First-principles data

crystal & space group & system & method & remark & result \\
\hline
ordered CdS$_{0.5}$Se$_{0.5}$ & #160 & P substitutional on S ($\mathrm{P_{S}}$), 1 in 7 & DFT-PBEsol & doubtful: the moment doesn't fit the electron count, so bands are partly filled on this k-mesh & total spin moment per cell 0.756 μ_B; maximum spin magnetic moment on a single atom 0.084 μ_B \\
Al$_5$BP$_6$ & #8 & neutral interstitial Al ($\mathrm{Al_{i}}$), 36-atom cell & DFT (LDA) & doubtful & total spin moment per cell 0.213 μ_B; maximum spin magnetic moment on a single atom 0.017 μ_B \\
Sn$_3$ZrS$_4$Se$_4$ & #156 & Sb substitutional on S ($\mathrm{Sb_{S}}$) (site 1 of 4), 1 in 12 & BLYP & doubtful: the moment doesn't fit the electron count, so bands are partly filled on this k-mesh & total spin moment per cell 0.751 μ_B; maximum spin magnetic moment on a single atom 0.102 μ_B \\
ordered FeSi$_{0.75}$Ge$_{0.25}$ & #146 & neutral Si on the Fe site ($\mathrm{Si_{Fe}}$) (next to 6 Fe, 1 Ge and 6 Si), 32-atom cell & DFT (LDA) & - & total spin moment per cell 1.926 μ_B; maximum spin magnetic moment on a single atom 0.266 μ_B \\
ordered Mg$_{0.25}$Zn$_{0.75}$O & #221 & neutral vacant Mg site ($\mathrm{Va_{Mg}}$), 32-atom cell & DFT-PBEsol & doubtful: the moment doesn't fit the electron count, so bands are partly filled on this k-mesh & total spin moment per cell 1 μ_B; maximum spin magnetic moment on a single atom 0.056 μ_B \\
ordered Hf$_{0.75}$Ti$_{0.25}$N & #2 & vanadium substitutional on Hf (site 2 of 2), under +1.5% of biaxial strain in the (010) plane ({110} on the underlying cubic axes), 1 in 12 & HSE03 & doubtful & total spin moment per cell 1.325 μ_B \\
AlScMgO$_4$ & #160 & neutral vacant Mg site ($\mathrm{Va_{Mg}}$), under +0.5% of biaxial strain in the (0001) plane (on the ordered crystal's own axes), 28-atom cell & DFT-PBE & - & total spin moment per cell 2 μ_B; maximum spin magnetic moment on a single atom 0.338 μ_B \\
Al$_2$GaScO$_6$ & #146 & Ge substitutional on Ga ($\mathrm{Ge_{Ga}}$), 1 in 4 & DFT-PBEsol & - & total spin moment per cell 1 μ_B; maximum spin magnetic moment on a single atom 0.313 μ_B \\